Computed values

1. the reaction Ir(CH2CHCH2)3* → Ir(CH2CHCH2)2(CH2CHCH)* + H* on Ir(211): harmonic transition-state theory on optB88-vdW//rev-vdW-DF2 (remark: the same calculation in rev-vdW-DF2 missed its lab check on barriers) lg(k<sub>fwd</sub>/s⁻¹) at 200 °C 12.2, lg(k<sub>fwd</sub>/s⁻¹) at 300 °C 12.4, lg(k<sub>fwd</sub>/s⁻¹) at 400 °C 12.6, log10(k<sub>rev</sub>/s⁻¹) at 300 °C, per site at unit coverages 4.6, log10 of the reactive sticking probability at 300 °C 0.0